At the optB86b-vdW level, monoclinic Cu2Te3 [C2/m] shows a volumetric mass density of 7.33 g cm⁻³, a formation energy with respect to competing phases of 34 meV per atom and a DOS(E_F) of 0.41 per eV per atom.

At the LDA level, NiSi2 [Fm-3m] shows a volumetric mass density of 4.99 g cm⁻³, a formation energy with respect to competing phases of -42 meV per atom and a DOS(E_F) of 0.28 per eV per atom. When it is measured, the density is 4.93 g/cm³.

At the r2SCAN+rVV10 level, monoclinic nickel thiocyanate (Ni(SCN)2) [C2/m] shows a volumetric mass density of 2.66 g cm⁻³, a formation energy with respect to competing phases of 313 meV per atom and a cohesive energy per atom of 5.05 eV per atom.

At the r2SCAN+rVV10 level, monoclinic K16GeSi7Se8S16 [Cm] shows a volumetric mass density of 2.52 g cm⁻³, a formation energy with respect to competing phases of 10 meV per atom and a cohesive energy per atom of 3.79 eV per atom.